- thermal ALD of Ir on Ir(211) from Ir(cod)Cp, then H2, doses: 10 Pa for 2 s then 100 Pa for 10 s, with 5 s purges, cod: 1,5-cyclooctadiene: a mean-field microkinetic model on r2SCAN+rVV10//rev-vdW-DF2 (worse than guessing on published processes) (remark: this model missed its lab check; every site acts as a step edge in the model; the model has no sink for the precursor's carbon, so any that stays limits growth; no growth of Ir; that may be false, as this functional puts deposition too far uphill; not yet steady) net GPC (Ir, 200 °C) 0.00 atoms/nm²
- thermal ALD of IrSi on Si-terminated IrSi(011) (axes b < a < c) from Ir(acac)3, then SiCl4, then H2, doses: 10 Pa for 2 s then 100 Pa for 10 s then 100 Pa for 10 s, with 5 s purges, acac: acetylacetonate: a mean-field microkinetic model on rev-vdW-DF2 (worse than guessing on published processes) (remark: this model missed its lab check; growth from the precursor alone may be false; the model has no sink for the precursor's carbon, so any that stays limits growth; unlimited, CVD-like growth from an endless supply of gas, off the film's composition, with solid SiO2 favoured) net GPC (Ir, 400 °C) 60 atoms/nm², net GPC (Si, 400 °C) 0.82 atoms/nm²